First-principles data

r²SCAN+rVV10 predicts that a surface Ir atom (bonded to 9 Ir, and to N of the adsorbate; 1.1 Å below the adsorbate-free surface's top heavy atom) beside reacted SiH3(NMe2) (split into C2H7NSi (on Ir and O), H (on Ir) and OH (with O from the slab, with no bond to the surface)) on Ir(111), with a quarter layer of O in fcc hollows (2×2) (coverage 0.98 per nm²) (remark: other products may be lower) has a d_min(Ir–Ir) of 2.66 Å, a length of the longest iridium–iridium bond of 2.77 Å and a substrate–adsorbate bond distance d(Ir–N) of 2.20 Å.